Computed values

At the rev-vdW-DF2 level, neutral hydrogen at an interstitial site in Si3C (space group No. 44) (40-atom host supercell, Si-rich regime) (remark: doubtful: it includes the strain energy of another functional's geometry) shows a defect formation energy of 0.73 eV.
At the DFT-PBE level, a neutral missing iron atom in spinel iron thiochromite (28-atom supercell, referenced to the pure elements) shows a defect formation energy of 0.66 eV.
According to MACE-MPA-0+D3(BJ) (machine-learned potential), a neutral missing nitrogen atom (site 5 of 6) in GaAl2N3 (space group No. 8) (36-atom supercell, referenced to the pure elements) has a defect formation energy of 3.84 eV.
At the PET-OMat-S (machine-learned potential) level, a neutral missing titanium atom in epsilon-dititanium nitride (space group No. 136) (24-atom host supercell, Ti-rich regime) shows a defect formation energy of 3.58 eV.
At the SCAN level, a neutral missing oxygen atom (next to 1 Zr) in lead zirconate titanate 50/50 (space group No. 6) (30-atom supercell, referenced to the pure elements) (remark: doubtful: it includes the strain energy of another functional's geometry) shows a defect formation energy of 5.44 eV.
According to DFT-PBE, a neutral Se-on-Te antisite (site 3 of 7) in W4SeTe7 (space group Cm) (24-atom cell, from the pure elements) (remark: doubtful: it includes the strain energy of another functional's geometry) has a defect formation energy of -0.71 eV.
At the DFT-r2SCAN level, neutral antisite zirconium on the titanium sublattice (site 1 of 2) in ZrTi3O8 (space group No. 65) (24-atom supercell, referenced to the pure elements) shows a defect formation energy of -0.87 eV.
At the DFT-PBEsol level, a neutral missing boron atom (4-fold site) in B2NP (space group No. 156) (36-atom supercell, referenced to the pure elements) shows a defect formation energy of 0.49 eV.
At the MACE-MPA-0 (machine-learned potential) level, a neutral carbon self-interstitial in magnesite (magnesium carbonate) (30-atom supercell, referenced to the pure elements) shows a defect formation energy of 5.34 eV.
According to MACE-MPA-0 (machine-learned potential), a neutral missing indium atom (site 3 of 4) in In2GaAs3 (space group No. 8) (36-atom supercell, referenced to the pure elements) has a defect formation energy of 2.02 eV.
According to PBE+D3(BJ), a neutral missing tungsten atom in MoWSSe3 (space group No. 156) (24-atom supercell, referenced to the pure elements) has a defect formation energy of 4.78 eV.
According to SevenNet-0 (machine-learned potential), a neutral missing aluminum atom (next to 2 As and 2 Sb) in InGa4Al3Sb6As2 (space group No. 6) (32-atom supercell, referenced to the pure elements) has a defect formation energy of 1.60 eV.
At the DFT-PBEsol level, neutral antisite gallium on the indium sublattice (site 1 of 2) in InGaAl2N4 (space group No. 8) (32-atom supercell, referenced to the pure elements) shows a defect formation energy of -1.42 eV.
At the rVV10 level, neutral antisite tin on the germanium sublattice (site 1 of 4) in SnGe4SeTe4 (space group No. 8) (30-atom supercell, referenced to the pure elements) shows a defect formation energy of -0.32 eV.
According to DFT-PBEsol, a neutral B interstitial in Mg3ZnIn2 (space group P-62m) (36-atom cell, from the pure elements) (remark: doubtful: it includes the strain energy of another functional's geometry) has a defect formation energy of 1.60 eV.
At the DFT-PBE level, neutral hydrogen at an interstitial site in TiNbCo4 (space group No. 216) (24-atom supercell, referenced to the pure elements) shows a defect formation energy of 0.25 eV.